Computed values

r2SCAN+rVV10 gives CaClPSr (P3m1) a mean atoms-in-molecules (AIM) charge on Sr of 1.50 e, a mean atoms-in-molecules (AIM) charge on Ca of 1.45 e, a mean atoms-in-molecules (AIM) charge on P of -2.08 e and a mean atoms-in-molecules (AIM) charge on Cl of -0.87 e.

r2SCAN meta-GGA predicts that La5NiAu2 (Pbam) has a mean atoms-in-molecules (AIM) charge on La of 1.08 e, a mean atoms-in-molecules (AIM) charge on Ni of -1.61 e and a mean atoms-in-molecules (AIM) charge on Au of -1.88 e.

r2SCAN meta-GGA gives Ba2O7Ta2 (C2/m) a mean atoms-in-molecules (AIM) charge on Ba of 1.66 e, a mean atoms-in-molecules (AIM) charge on Ta of 2.81 e and a mean atoms-in-molecules (AIM) charge on O of -1.28 e.

r2SCAN meta-GGA predicts that Ca2Hf7O16 (R-3) has a mean atoms-in-molecules (AIM) charge on Ca of 1.63 e, a mean atoms-in-molecules (AIM) charge on Hf of 2.72 e and a mean atoms-in-molecules (AIM) charge on O of -1.39 e.

r2SCAN meta-GGA predicts that BaGeLa (P4/nmm) has a mean atoms-in-molecules (AIM) charge on Ba of 1.11 e, a mean atoms-in-molecules (AIM) charge on La of 0.93 e and a mean atoms-in-molecules (AIM) charge on Ge of -2.04 e.

r2SCAN+rVV10 predicts that RhICl2 (C2/m) has a mean atoms-in-molecules (AIM) charge on Rh of 0.75 e, a mean atoms-in-molecules (AIM) charge on I of 0.05 e and a mean atoms-in-molecules (AIM) charge on Cl of -0.40 e.

r2SCAN meta-GGA predicts that MnSn2Y (Pbam) has a mean atoms-in-molecules (AIM) charge on Y of 1.56 e, a mean atoms-in-molecules (AIM) charge on Mn of 0.37 e and a mean atoms-in-molecules (AIM) charge on Sn of -0.97 e.

r2SCAN meta-GGA predicts that AgAu2Pd5 (Pbam) has a mean atoms-in-molecules (AIM) charge on Pd of 0.02 e, a mean atoms-in-molecules (AIM) charge on Ag of 0.23 e and a mean atoms-in-molecules (AIM) charge on Au of -0.17 e.

r2SCAN meta-GGA predicts that Ga5Sn (Immm) has a mean atoms-in-molecules (AIM) charge on Ga of -0.03 e and a mean atoms-in-molecules (AIM) charge on Sn of 0.14 e.

r2SCAN meta-GGA gives Hf3IrRh2 (P-3m1) a mean atoms-in-molecules (AIM) charge on Hf of 1.67 e, a mean atoms-in-molecules (AIM) charge on Rh of -1.44 e and a mean atoms-in-molecules (AIM) charge on Ir of -2.14 e.

r2SCAN+U predicts that CsF6NpRb (P-31c) has a mean atoms-in-molecules (AIM) charge on Cs of 0.94 e, a mean atoms-in-molecules (AIM) charge on Rb of 0.92 e, a mean atoms-in-molecules (AIM) charge on Np of 2.77 e and a mean atoms-in-molecules (AIM) charge on F of -0.77 e.

r2SCAN meta-GGA gives CoIn8Sc2 (P4/mmm) a mean atoms-in-molecules (AIM) charge on Sc of 1.38 e, a mean atoms-in-molecules (AIM) charge on Co of -0.49 e and a mean atoms-in-molecules (AIM) charge on In of -0.28 e.

r2SCAN meta-GGA predicts that Ru2Sb2Sr (I4/mmm) has a mean atoms-in-molecules (AIM) charge on Sr of 1.43 e, a mean atoms-in-molecules (AIM) charge on Ru of -0.56 e and a mean atoms-in-molecules (AIM) charge on Sb of -0.16 e.

r2SCAN+rVV10 gives HoS6Tb2Tl3 (C2/m) a mean atoms-in-molecules (AIM) charge on Tl of 0.62 e, a mean atoms-in-molecules (AIM) charge on Tb of 1.94 e, a mean atoms-in-molecules (AIM) charge on Ho of 1.95 e and a mean atoms-in-molecules (AIM) charge on S of -1.28 e.

r2SCAN meta-GGA gives Sr3BiGaO6 (P21/c) a mean atoms-in-molecules (AIM) charge on Sr of 1.59 e, a mean atoms-in-molecules (AIM) charge on Bi of 1.64 e, a mean atoms-in-molecules (AIM) charge on Ga of 1.96 e and a mean atoms-in-molecules (AIM) charge on O of -1.40 e.

r2SCAN meta-GGA gives InLa2MgN (P4/mmm) a mean atoms-in-molecules (AIM) charge on La of 1.39 e, a mean atoms-in-molecules (AIM) charge on Mg of 1.40 e, a mean atoms-in-molecules (AIM) charge on In of -2.11 e and a mean atoms-in-molecules (AIM) charge on N of -2.08 e.